Simulation summary

r2SCAN gives SiO2 (P4_12_12) (α-cristobalite structure, in shear on (010) along [100], other stresses relaxed) (remark: past the first instability in r2SCAN) a shear-induced dilatation at 56% shear strain of -15.9 %.

r2SCAN predicts that AlAs (F-43m) (under a constant hydrostatic pressure of 8 GPa, in tension along [100], other stresses relaxed, stress and strain counted from the hydrostatic state) has a volume change at 1% tensile strain of 0.2 %, a volume change at 2.5% tensile strain of 0.6 %, a volume change at 5% tensile strain of 1.3 %, a volume change at 7.5% tensile strain of 2.0 %, a volume change at 10% tensile strain of 2.9 % and a volume change at 12.5% tensile strain of 3.7 %.

r2SCAN gives HfC (Fm-3m) (in tension along [110], other stresses relaxed) (remark: past the first instability in r2SCAN) a volume change at 32.5% tensile strain of 21.2 % and a volume change at 35% tensile strain of 22.5 %.

r2SCAN predicts that an ordered alloy with Ru substituting for 1 of 16 Mo atoms in Mo (Im-3m) (neutral Mo15Ru cell of symmetry Pm-3m, in tension along [100], other stresses relaxed) has a volume change at 1% tensile strain of 0.5 %, a volume change at 2.5% tensile strain of 1.2 %, a volume change at 5% tensile strain of 2.4 %, a volume change at 7.5% tensile strain of 3.4 %, a volume change at 10% tensile strain of 4.3 % and a volume change at 11.2% tensile strain of 4.6 %.

r2SCAN gives HfO2 (Pca2_1) (polar orthorhombic structure, axes b < c < a, in shear on (001) along [010], other stresses relaxed) a shear-induced dilatation at 1.4% shear strain of 0.0 %, a shear-induced dilatation at 3.5% shear strain of 0.0 %, a shear-induced dilatation at 7% shear strain of 0.1 %, a shear-induced dilatation at 8.8% shear strain of 0.3 %, a shear-induced dilatation at 10.5% shear strain of 0.4 % and a shear-induced dilatation at 10.9% shear strain of 0.5 %.

r2SCAN predicts that BeTe (F-43m) (in tension along [111], other stresses relaxed) has a volume change at 1% tensile strain of 0.7 %, a volume change at 2.5% tensile strain of 1.7 %, a volume change at 5% tensile strain of 3.5 %, a volume change at 7.5% tensile strain of 5.5 %, a volume change at 10% tensile strain of 7.5 % and a volume change at 12.5% tensile strain of 9.7 %.

r2SCAN gives Pd (Fm-3m) (in tension along [100], other stresses relaxed) (remark: a lower, probably false magnetic state was set aside; past the first instability in r2SCAN) a volume change at 7.5% tensile strain of 1.5 %, a volume change at 10% tensile strain of 2.4 %, a volume change at 12.5% tensile strain of 3.5 %, a volume change at 15% tensile strain of 4.7 %, a volume change at 17.5% tensile strain of 6.1 % and a volume change at 20% tensile strain of 7.5 %.

r2SCAN predicts that CuI (F-43m) (in tension along [100], other stresses relaxed) (remark: past the first instability in r2SCAN) has a volume change at 45% tensile strain of 17.9 %, a volume change at 47.5% tensile strain of 19.5 %, a volume change at 50% tensile strain of 21.3 %, a volume change at 52.5% tensile strain of 23.1 %, a volume change at 55% tensile strain of 24.9 % and a volume change at 57.5% tensile strain of 26.9 %.

r2SCAN gives NiAl (Pm-3m) (in shear on (112) along [11-1], other stresses relaxed) (remark: past the first instability in r2SCAN) a shear-induced dilatation at 35% shear strain of 5.9 %.

r2SCAN predicts that an ordered alloy with Y substituting for 1 of 16 W atoms in W (Im-3m) (neutral W15Y cell of symmetry Pm-3m, in tension along [100], other stresses relaxed) has a volume change at 1% tensile strain of 0.4 %, a volume change at 2.5% tensile strain of 1.1 %, a volume change at 5% tensile strain of 2.2 %, a volume change at 7.5% tensile strain of 3.2 %, a volume change at 10% tensile strain of 4.1 % and a volume change at 12.5% tensile strain of 4.8 %.

r2SCAN predicts that RuO2 (P4_2/mnm) (rutile-type structure, in shear on (110) along [001], other stresses relaxed) (remark: run without spin, though a magnetic state lies lower at the highest stress) has a shear-induced dilatation at 21% shear strain of 0.3 % and a shear-induced dilatation at 24.5% shear strain of 0.7 %.

r2SCAN gives WC (P-6m2) (WC-type structure, under a constant hydrostatic pressure of 8 GPa, in tension along [2-1-10], other stresses relaxed, stress and strain counted from the hydrostatic state) a volume change at 15% tensile strain of 7.5 %, a volume change at 17.5% tensile strain of 8.6 %, a volume change at 20% tensile strain of 9.6 %, a volume change at 22.5% tensile strain of 10.1 %, a volume change at 25% tensile strain of 10.3 % and a volume change at 27.5% tensile strain of 10.4 %.

r2SCAN predicts that Ni3Si (Pm-3m) (L12 structure, in tension along [111], other stresses relaxed) has a volume change at 1% tensile strain of 0.5 %, a volume change at 2.5% tensile strain of 1.3 %, a volume change at 5% tensile strain of 2.9 % and a volume change at 7.5% tensile strain of 4.4 %.

r2SCAN predicts that BAs (F-43m) (in shear on (110) along [1-10], other stresses relaxed) has a shear-induced dilatation at 42% shear strain of -2.6 %, a shear-induced dilatation at 45.5% shear strain of -3.1 % and a shear-induced dilatation at 49% shear strain of -3.6 %.

r2SCAN gives InAs (F-43m) (in uniaxial strain normal to (100), lateral lattice held) a volume change at 36% tensile strain of 36.0 %, a volume change at 39% tensile strain of 39.0 %, a volume change at 42% tensile strain of 42.0 % and a volume change at 45% tensile strain of 45.0 %.

r2SCAN gives an ordered alloy with Y substituting for 1 of 4 Al atoms in AlN (P6_3mc) (wurtzite structure, neutral Al3YN4 cell of symmetry P3m1, Y fills whole (0001) planes, in shear on (10-10) along [-12-10], other stresses relaxed) (remark: the cell distorts with no load, and only one orientation of that was followed; a plane has slipped, so the cell is no longer wurtzite) a shear-induced dilatation at 1.4% shear strain of 0.0 %, a shear-induced dilatation at 3.5% shear strain of 0.0 %, a shear-induced dilatation at 7% shear strain of 0.0 %, a shear-induced dilatation at 10.5% shear strain of 0.0 %, a shear-induced dilatation at 14% shear strain of -0.1 % and a shear-induced dilatation at 17.5% shear strain of -0.3 %.

r2SCAN gives TaAl3 (I4/mmm) (D022 structure, in compression along [110], other stresses relaxed) (remark: past the first instability in r2SCAN) a change in volume when compressed to 14% strain of -10.8 %, a change in volume when compressed to 16% strain of -12.3 %, a change in volume when compressed to 18% strain of -14.0 %, a change in volume when compressed to 20% strain of -15.6 %, a change in volume when compressed to 22% strain of -17.4 % and a change in volume when compressed to 24% strain of -19.1 %.

PBEsol gives Co (P63/mmc) (in shear on (0001) along [1-100], other stresses relaxed) a shear-induced dilatation at 14% shear strain of 1.0 %.

r2SCAN gives MgF2 (P42/mnm) (rutile-type structure, in shear on (110) along [001], other stresses relaxed) a shear-induced dilatation at 21% shear strain of 0.8 %, a shear-induced dilatation at 24.5% shear strain of 1.2 % and a shear-induced dilatation at 28% shear strain of 1.7 %.

r2SCAN gives an ordered alloy with W substituting for 1 of 16 Ru atoms in Ru (P6_3/mmc) (neutral Ru15W cell of symmetry P-6m2, in tension along [0001], other stresses relaxed) a volume change at 1% tensile strain of 0.5 %, a volume change at 2.5% tensile strain of 1.4 %, a volume change at 5% tensile strain of 2.9 %, a volume change at 7.5% tensile strain of 4.6 %, a volume change at 10% tensile strain of 6.3 % and a volume change at 11.2% tensile strain of 7.1 %.

r2SCAN gives Al3Sc (Pm-3m) (L12 structure, in shear on (110) along [001], other stresses relaxed) a shear-induced dilatation at 21% shear strain of 5.3 %.

r2SCAN gives CoAl (Pm-3m) (in compression along [100], other stresses relaxed) (remark: run without spin, though a magnetic state lies lower at the highest stress; past the first instability in r2SCAN) a change in volume when compressed to 20% strain of -8.2 %, a change in volume when compressed to 22% strain of -6.9 %, a change in volume when compressed to 24% strain of -6.4 %, a change in volume when compressed to 26% strain of -6.2 %, a change in volume when compressed to 28% strain of -5.2 % and a change in volume when compressed to 30% strain of -5.4 %.

r2SCAN gives PtAl2 (Fm-3m) (fluorite-type structure, in compression along [111], other stresses relaxed) (remark: past the first instability in r2SCAN) a change in volume when compressed to 8% strain of -2.8 %, a change in volume when compressed to 10% strain of -3.6 %, a change in volume when compressed to 12% strain of -4.5 %, a change in volume when compressed to 14% strain of -5.4 %, a change in volume when compressed to 16% strain of -6.4 % and a change in volume when compressed to 18% strain of -7.4 %.

r2SCAN predicts that SiC (F-43m) (in shear on (110) along [1-10], other stresses relaxed) has a shear-induced dilatation at 42% shear strain of -5.3 %, a shear-induced dilatation at 45.5% shear strain of -6.2 %, a shear-induced dilatation at 49% shear strain of -7.0 %, a shear-induced dilatation at 52.5% shear strain of -7.9 % and a shear-induced dilatation at 56% shear strain of -8.8 %.

r2SCAN predicts that TaC (Fm-3m) (in shear on (110) along [1-10], other stresses relaxed) (remark: past the first instability in r2SCAN) has a shear-induced dilatation at 24.5% shear strain of 8.1 %.

r2SCAN gives BaZrO3 (Pm-3m) (cubic perovskite structure, in tension along [100], other stresses relaxed) (remark: past the first instability in r2SCAN) a volume change at 20% tensile strain of 12.9 %, a volume change at 22.5% tensile strain of 14.7 %, a volume change at 25% tensile strain of 16.5 % and a volume change at 27.5% tensile strain of 18.3 %.

r2SCAN predicts that SrF2 (Fm-3m) (fluorite-type structure, in tension along [111], other stresses relaxed) has a volume change at 1% tensile strain of 0.4 %, a volume change at 2.5% tensile strain of 1.0 %, a volume change at 5% tensile strain of 2.1 %, a volume change at 7.5% tensile strain of 3.2 %, a volume change at 10% tensile strain of 4.4 % and a volume change at 12.5% tensile strain of 5.8 %.

r2SCAN predicts that VAl3 (I4/mmm) (D022 structure, in tension along [100], other stresses relaxed) (remark: run without spin, though a magnetic state lies lower at the highest stress; past the first instability in r2SCAN) has a volume change at 13.8% tensile strain of 7.4 %, a volume change at 15% tensile strain of 7.9 %, a volume change at 15.6% tensile strain of 8.0 %, a volume change at 16.2% tensile strain of 7.2 % and a volume change at 17.5% tensile strain of 1.4 %.